[r2SCAN meta-GGA] Sc3C2 (space group P-3m1): a-axis lattice constant = 3.366 Å, unit cell dimension c = 8.484 Å